- LiGaSe2 in R3m: SevenNet-0 (machine-learned potential) lowest optical phonon at the zone centre (negative if imaginary) 49.64 cm⁻¹